| Crystal | Space group | Case | Method | Remark | Result |
|---|---|---|---|---|---|
| TiMoN | I41md | (110) surface, 5.9 Å film | DFT-r2SCAN | - | work function 3.49 eV |
| Co8Cu(001) surface | I4/mmm | 7.0 Å thick | DFT-HSE06 | doubtful: the cells may be in different spin or electronic states, so their differences needn't come from the stated change | net moment 1.74 μB per atom |
| LiLa2FeO6 | R-3 | Br_Fe, 1 in every 4 substituted | DFT-HSE06 | not the ground state | calculated widest gap near the Fermi level 1.416 eV; calculated gap between filled and empty levels 1.416 eV; net spin moment of the cell 9 μB; largest spin moment on one atom 2.751 μB |
| WSSe | Pmma | freestanding sheet, thickness of 2 layers | r2SCAN+D3(BJ) | - | mean distance to the nearest neighbour 2.443 Å; height between the outermost atoms 9.776 Å; mean spacing of the layers 6.412 Å |